We ran HSEsol on ThTe<sub>2</sub>Se [Cmcm, no. 63] and found that its calculated electronic band gap is 0.00 eV.
We ran r2SCAN+rVV10 on Ge<sub>2</sub>SiO<sub>6</sub> [C2, no. 5] and found that its net magnetic moment μ is 0.00 μ_B/atom.
When spinel CdCo<sub>2</sub>O<sub>4</sub> is calculated with r2SCAN+U, the E<sub>form</sub> is -1.25 eV/atom.
When MgAg5Ga3 [R-3c] is calculated with DFT-PBE, the mass per unit volume is 7.98 g/cm^3, the decomposition energy ΔE<sub>d</sub> (compound minus competing phases) is 30 meV/atom, the energy of cohesion is 2.51 eV/atom and the total density of states (TDOS) at E<sub>F</sub> is 0.29 per eV per atom.
When Li2US2 [I4/mmm] is calculated with DFT-PBE, the atomic volume is 16.3 A^3/atom.
When BaHgF<sub>4</sub> [I4/mcm, no. 140] is calculated with hybrid DFT (HSE06), the calculated electronic band gap is 4.33 eV.
When NiIrO<sub>4</sub> [I4<sub>1</sub>md, no. 109] is calculated with r2SCAN+U, the mass per unit volume is 8.63 g/cm^3 and the total density of states (TDOS) at E<sub>F</sub> is 0.37 per eV per atom.
We ran DFT (r2SCAN) on Hf<sub>2</sub>RhAuSn<sub>2</sub> [P-4m2, no. 115] and found that its calculated electronic band gap is 0.71 eV.
We ran DFT (r2SCAN) on LiBPO4F [P21] and found that its net magnetic moment μ is 0.00 μ_B/atom.
We ran r2SCAN+U on Sr<sub>2</sub>CuUO<sub>6</sub> [P2/m, no. 10] and found that its mass per unit volume is 6.92 g/cm^3 and its decomposition energy ΔE<sub>d</sub> (compound minus competing phases) is 94 meV/atom.
When Fe5O8 [C2/m] is calculated with DFT (r2SCAN), the mass per unit volume is 4.98 g/cm^3, the decomposition energy ΔE<sub>d</sub> (compound minus competing phases) is 48 meV/atom and the energy of cohesion is 5.12 eV/atom.
When KTeO<sub>3</sub> [Fm-3m, no. 225] is calculated with r2SCAN+rVV10, the E<sub>form</sub> is -1.42 eV/atom.
When Mg<sub>5</sub>CdAs<sub>2</sub>P<sub>2</sub> [P3m1, no. 156] is calculated with r2SCAN+rVV10, the calculated electronic band gap is 1.25 eV.
When K<sub>2</sub>Na<sub>3</sub>Cd<sub>5</sub>O<sub>5</sub>F<sub>5</sub> [Pmm2, no. 25] is calculated with DFT (r2SCAN), the net magnetic moment μ is 0.00 μ_B/atom.
When (PSCl<sub>3</sub>)(SCl<sub>3</sub>)(PCl<sub>6</sub>) [P3, no. 143] is calculated with r2SCAN+D4, the atomic volume is 27.3 A^3/atom.
When Al<sub>3</sub>B<sub>5</sub>C [P-62m, no. 189] is calculated with DFT-PBE, the shear modulus is 85 GPa and the Young's modulus of elasticity is 217 GPa.
We ran DFT (r2SCAN) on LiVH2 [C2/m] and found that its atomic volume is 7.7 A^3/atom.
When As1 Br3 Cd3 [P-4m2] is calculated with DFT (r2SCAN), the E<sub>form</sub> is -0.65 eV/atom.
We ran hybrid DFT (HSE06) on NaSb<sub>2</sub> [C2/m, no. 12] and found that its net magnetic moment μ is 0.00 μ_B/atom.
When Sr2Lu4Hg3O11 [R-3m] is calculated with DFT (r2SCAN), the mass per unit volume is 8.53 g/cm^3, the decomposition energy ΔE<sub>d</sub> (compound minus competing phases) is 39 meV/atom and the energy of cohesion is 5.35 eV/atom.
When BaNi<sub>3</sub>O<sub>6</sub> [C2/m, no. 12] is calculated with DFT (r2SCAN), the E<sub>form</sub> is -1.50 eV/atom.
When KNa<sub>5</sub>Nb<sub>2</sub>O<sub>8</sub> [P-4, no. 81] is calculated with DFT (r2SCAN), the mass per unit volume is 2.90 g/cm^3 and the energy of cohesion is 4.96 eV/atom.
We ran DFT (r2SCAN) on UO<sub>3</sub> [Pmmm, no. 47] and found that its mass per unit volume is 6.48 g/cm^3, its decomposition energy ΔE<sub>d</sub> (compound minus competing phases) is 23 meV/atom and its energy of cohesion is 6.69 eV/atom. When UO3 (γ) is measured, the density is 8 g/cm³ (X-ray).
When double perovskite Gd<sub>2</sub>ZnMnO<sub>6</sub> is calculated with DFT-PBE, the mass per unit volume is 7.64 g/cm^3, the decomposition energy ΔE<sub>d</sub> (compound minus competing phases) is -1 meV/atom and the energy of cohesion is 5.66 eV/atom.
We ran DFT-PBE on Mg<sub>2</sub>TcO<sub>4</sub> [Imm2, no. 44] and found that its calculated electronic band gap is 0.87 eV.
We ran DFT-PBE on LiCoPdF<sub>6</sub> [P-31c, no. 163] and found that its atomic volume is 11.5 A^3/atom.
When EuBe<sub>3</sub>O<sub>4</sub> [P-62c, no. 190] is calculated with DFT-PBE, the bulk modulus K is 138 GPa.
When CaNi2Ga2 [I4/mmm] is calculated with DFT (LDA), the mass per unit volume is 6.36 g/cm^3 and the total density of states (TDOS) at E<sub>F</sub> is 0.64 per eV per atom.
We ran hybrid DFT (HSE06) on TlCuO [I-4, no. 82] and found that its calculated electronic band gap is 1.50 eV.
When ReO<sub>3</sub> [Pnma, no. 62] is calculated with DFT-PBE, the net magnetic moment μ is 0.00 μ_B/atom.
We ran DFT (r2SCAN) on Ba<sub>3</sub>BiAs [Pnma, no. 62] and found that its E<sub>form</sub> is -1.26 eV/atom.
When Nb3Os5H2 [Cmmm] is calculated with DFT (r2SCAN), the E<sub>form</sub> is -0.03 eV/atom.